r²SCAN+SOC gives tetragonal Li₂HfZn₃ in P4/mmm an average DOS within approximately ±0.4 eV of the Fermi level of 0.459 states/eV per atom.
rSCAN gives NbTeS in P2/m an average DOS within approximately ±0.4 eV of the Fermi level of 0.514 states/eV per atom.
r²SCAN+rVV10 gives cubic ordered Mg₀.₅Zn₀.₅Zr₃O in Fm3̄m an average DOS within approximately ±0.4 eV of the Fermi level of 0.889 states/eV per atom.
optB86b-vdW gives tetragonal V₄WAl in P4/mmm an average DOS within approximately ±0.4 eV of the Fermi level of 0.989 states/eV per atom.
MS-B86bl gives monoclinic Pt₂InF₈ in C2/m (+3% biaxial (010) strain at constant perpendicular cell length) an average DOS within approximately ±0.4 eV of the Fermi level of 0.223 states/eV per atom.
LDA gives hexagonal HfPd₂Al in P6₃/mmc an average DOS within approximately ±0.4 eV of the Fermi level of 0.510 states/eV per atom.
PBEsol+D3(BJ) gives orthorhombic KHg₂BSe₂S₂ in Pmn2₁ (remark: doubtful) an average DOS within approximately ±0.4 eV of the Fermi level of 0.113 states/eV per atom.
r²SCAN+rVV10 gives Pb4S3Se3Te2 in P3m1 an average DOS within approximately ±0.4 eV of the Fermi level of 0.477 states/eV per atom.
r2SCAN gives SrCaRu2Ge2 in P4mm an average DOS within approximately ±0.4 eV of the Fermi level of 0.393 states/eV per atom.
LDA gives TiCoSi in P4/nmm an average DOS within approximately ±0.4 eV of the Fermi level of 0.741 states/eV per atom.
HISS+SOC predicts that tetragonal Zr₂CO in P4/mmm has an average DOS within approximately ±0.4 eV of the Fermi level of 0.294 states/eV per atom and a highest phonon frequency at q = 0 for the cell used in the calculation of 576.2 1/cm.
optB88-vdW gives orthorhombic HfNbTa₂Ge₂ in Cmcm an average DOS within approximately ±0.4 eV of the Fermi level of 0.483 states/eV per atom.